DFT results

Within ωB97X-D3(BJ), the gas-phase protolysis WH2Cp2 + CH3CH2OH → WH(CH3CH2O)Cp2 + H2 is found to have a Δ_rS(298 K, 1 bar) of -54.9 J/(mol K) and a ΔZPE_rxn of -19.4 kJ/mol.

Within r2SCAN on r2SCAN+rVV10 geometries, the reaction Si-O + CH3OH → Si-OCH3 + H-O of one molecule with one Si-O bond in carbon-doped oxide (SiCOH) with one CH3 for every three Si (amorphous Si₃₀C₁₀O₅₅H₃₀ model) (cleavage of one 1.63 Å bond chosen for a low-lying product, between an attacked Si bonded to 3 O and 1 C and a leaving O bridging 2 Si at an angle of 151°) (remark: barely checked against measurements; the glass is a bond-switching model; probably about 0.2 eV too low, to judge by coupled cluster on molecules) is found to have a saddle-point energy (isolated molecule + pristine glass taken as zero) of 1.27 eV and an E_TS − E(lowest state of the molecule beside the bond) of 1.15 eV.

The etch step (*O)3Si(OCH3) + HF(g) + HF(g) → (*O)2SiF(OCH3) + *OH + HF(g) (HF breaking the Si-O back bond, with a second HF as the proton's relay) on α-cristobalite SiO₂(101) surface with 4.9 OCH₃ groups per nm² (periodic slab with a lateral area of 1.63 nm²) was studied in RPBE//r2SCAN+rVV10 (remark: not checked against measurements; a better way to the gas may need less), where its energy required to desorb the volatile reaction product equals 0.16 eV.

Within harmonic transition-state theory on r2SCAN+rVV10//rev-vdW-DF2, the reaction RuF5* + AlCl2* → RuF4* + AlCl2F* on Al/Ru-terminated RuAl(110) (remark: the same calculation in rev-vdW-DF2 missed its lab check on barriers; the energy of spin polarization is rev-vdW-DF2's; the slab's lower magnetic state isn't used) is found to have a log10(k_rev/s⁻¹) at 300 °C, per site at unit coverages of -5.6.

Within LAK with a full core hole on r2SCAN geometries, an O atom (neighbours Ga at 1.82 Å (which has 4 O), Ga at 1.84 Å (4 O), In at 2.24 Å (6 O); 1.98 Å from the defect) at an O vacancy (charge +2; the missing O was bonded to 1 In and 2 Ga; nearest metals Ga at 2.2 Å, Ga at 2.3 Å, In at 2.5 Å, Ga at 2.8 Å and Ga at 3.6 Å) in amorphous In-Ga-O with In:Ga = 1:1 (1 eV smearing, energy calibration from the experimental ZnO peak position) (remark: not checked against measurements; a learned potential made the glass) is found to have an absolute height of the 1st of 2 peaks in the oxygen K-edge absorption spectrum of 1.44 Mb and a maximum cross-section σ_max of O K-edge absorption peak 2 of 2 of 0.63 Mb.

The Ge-Zn pair (Ge_Al–Zn_Al) in sapphire (alumina) (charge -1, spin 1/2, about C3 symmetry, nucleus: O with 2 Al at 1.83 Å, 1 Ge at 1.99 Å and 1 Zn at 2.22 Å, 1.99 Å from the atom with the most spin, mean of 3 alike) was studied in HSE (remark: this charge is never the stable one), where its smallest-magnitude principal value of the ¹⁷O hyperfine tensor equals -47.6 MHz, its principal component of A(¹⁷O) with the second-largest magnitude equals -47.8 MHz, its ¹⁷O HFC principal value A_ii (greatest in magnitude) equals -77.4 MHz and its A_iso^core(¹⁷O) equals 7.10 MHz.

Within r²SCAN, a Mg-for-Ga substitution in wurtzite gallium nitride (charge -1, C3v symmetry, atom: the defect's Mg, with 4 N as neighbours) is found to have a highest local vibrational mode (LVM) frequency with only this atom allowed to move of 404 1/cm, an Einstein wavenumber along the intermediate principal axis (all other atoms fixed) of 403 1/cm and a ν̃_E (softest axis, all other atoms fixed) of 386 1/cm.

polar orthorhombic (Pca21) HfO2 with La on 12.5% of the cation sites and compensating vacancies on 3.12% of the O sites (clamped to the polar phase's (111) plane at 0% biaxial strain, in its own lowest orientation, one quasi-random Hf28La4O62 cell) was studied in r2SCAN+rVV10, where its Bader charge of La (average) equals 2.15 e, its Bader charge of Hf (average) equals 2.72 e and its Bader charge of O (average) equals -1.37 e.